DFT results

With r2SCAN ΔSCF on HSE06 geometries, we obtain for an O atom (bonded to 1 H at 0.96 Å, 1 Zn at 2.00 Å and 1 In at 2.29 Å; bonded to the added H; 6.0 Å into the amorphous InGaZn4O7 from the interface) at Sn on Zn's site with added H (charge +3; 6.2 Å into the amorphous InGaZn4O7 from the interface) in a stack of amorphous InGaZn4O7 capped with amorphous Al2O3 (remark: atoms' shifts narrowly missed their lab check; one small model of the interface; includes a wider rearrangement of the stack) an O 1s binding energy shift relative to the average inside the defect-free amorphous InGaZn4O7 of 2.63 eV. Calculations on C on Si's site next to interstitial C in 4H-SiC (space group P63mc) (4H polytype, charge +1, spin 1/2, on the quasi-cubic site of Si, about Cs symmetry, nucleus: C with 1 C at 1.52 Å and 3 Si at 1.88 to 1.98 Å, 1.52 Å from the atom with the most spin, mean of 2 alike) with HSE06 hybrid DFT yield an isotropic ¹³C hyperfine coupling constant of -14.9 MHz, a b(¹³C) (where A∥ = a + 2b) of 3.54 MHz, a ∫(ρ↑ − ρ↓) dV over the atom's Voronoi cell of 0.030 electrons and a PAW-sphere s spin population of the atom of -0.002 electrons. With r2SCAN meta-GGA, we obtain for the Br_i defect in TiAlN2 (space group I41/amd, #141) (metastable kick-out configuration, Br on an N site with that N pushed out, coordinated by 3 Al, 3 Ti and 11 N, N relaxed off-lattice, 0.10 Å from nearest ideal N site) a Br LVM energy (lowest of 3 modes, fixed host) of 28 meV, a Br vibrational energy ħω (middle of three modes, frozen host lattice) of 32 meV and a ħω_max of the three Br modes (fixed host) of 39 meV. With HSE06 ΔSCF on r2SCAN+rVV10 geometries, we obtain for a Zn atom (in C2H5Zn; bonded to C, and to 3 O of the surface) of the adsorbed product of the step O-H* + ZnEt2 → O-ZnEt* + C2H6 on OH/H2O-terminated GaN(0001) (3:1, one adsorbate on each top Ga atom) (adsorbed at a surface density of 0.95 × 10¹⁴ per cm²) (remark: not checked against measurements; the slab has an unscreened polarization field; the surface is metastable, as it has a lower form; the product may have lower forms) a ΔE_B(Zn 2p3/2) relative to Zn bonded to 2 C in gas-phase DEZ of -2.39 eV. Calculations on the reaction Rh(cod)Cp(g) + 23/2 O3(g) → Rh(s) + 13 CO2(g) + 17/2 H2O(g) (cod: 1,5-cyclooctadiene) with RPBE//rev-vdW-DF2 (remark: this method missed its lab check, putting depositions too far uphill) yield a ΔE_elec of reaction of -88.06 eV, a Δ_rG at 200 °C, p_i = 1 bar for every gas of -93.79 eV, a Δ_rG at 300 °C, p_i = 1 bar for every gas of -95.08 eV and a Δ_rG at 400 °C, p_i = 1 bar for every gas of -96.36 eV. With RPBE//rev-vdW-DF2, we obtain for the reaction SiH2I2* → SiHI2* + H* on Si-terminated PtSi(011) (axes b < a < c) precovered with 15.8 Si per nm² (1.58 nm² cell) (remark: the search may have missed a lower arrangement of the layer; it binds differently on the clean surface) a transition-state destabilisation relative to the clean surface, both energies referenced to the gas (positive = less stable) of 0.07 eV. With ωB97M-V/SMD//B3LYP-D4, we obtain for aqueous-phase Si–H hydrolysis by H2O in the Si(SiH3)3-H cluster model of Si (with 1 more explicit water, in pure H2O, direct path bypassing any adduct) (remark: this method missed its lab check) a largest free energy barrier at 25 °C measured from the reactants or any preceding minimum of 175.2 kJ/mol and a decadic logarithm of the Eyring–Polanyi rate per bond in s⁻¹ at 25 °C in neat water of -17.9. With HSE06 hybrid DFT, we obtain for the (Ge_Al–C_N) defect complex in wurtzite AlN (space group P63mc, #186) (charge +1, spin 1/2, about Cs symmetry, nucleus: Al with 3 N at 1.87 to 1.91 Å and 1 C at 1.97 Å, 1.97 Å from the atom with the most spin, mean of 2 alike) (remark: the isotropic part lacks core polarization) a ²⁷Al isotropic hyperfine coupling constant of -17.0 MHz and a b(²⁷Al) = (A_∥ − A_iso)/2 of 3.73 MHz. With r2SCAN meta-GGA, we obtain for interstitial Re in amorphous Ni60Nb40 (relaxation started from the biggest holes in the network, averaged over sites) (remark: a learned potential made the glass) a Bader partial charge of rhenium at rest, not at the saddle point of -0.70 e, a Re Bader volume at the local minimum of 18.0 Å^3, a magnetic moment of Re at rest (not at a saddle point) of 0 μ_B and a d_NN of Re at its relaxed site of 2.44 Å. Calculations on the product complex of the gas-phase oxygen transfer Ir(CH2CHCH2)(CO)2 + N2O → IrO(CH2CHCH2)(CO)2 + N2 (spin-zero state) with PW6B95-D3(BJ)//ωB97X-D3(BJ) (remark: not checked against measurements; spin-contaminated) yield a relative enthalpy ΔH at 298 K (isolated reactants taken as zero) of 82.1 kJ/mol. Calculations on an O atom (bonded to 2 In and 1 Ga; 2.93 Å from the defect) at interstitial H (charge -1; as H on metal; nearest metals Ga at 1.7 Å, In at 1.8 Å, Ga at 2.7 Å, In at 3.1 Å and Ga at 3.3 Å) in amorphous oxide of In and Ga in the atomic ratio 1:1 with r2SCAN meta-GGA (remark: not checked against measurements; a learned potential made the glass; usually not the lowest form at this charge; includes a lasting rearrangement of the glass; without the cell's charged background, about 0.2 eV higher per unit of positive charge; with the core hole its sign may differ) yield an initial-state ΔBE(O 1s) vs. the O mean in the defect-free film of 0.21 eV and an initial-state contribution to the O 1s binding energy shift, referenced to the same atom with no defect present of 0.26 eV. With PBEsol (partly with r2SCAN force constants) + T-matrix, we obtain for the Sb_Ga defect in zinc-blende GaAs (q = +1, spin S = 1/2) (remark: not checked against measurements; the defect's scattering is probably a little low; a charged defect's resonance can depend on the cell's size; leaves out scattering by the defect's spin or reorientation; from a small supercell, whose images affect the defect strongly) a lowest resonant phonon-scattering frequency, sharp or broad, from the scattering phase shifts of 1.4 THz.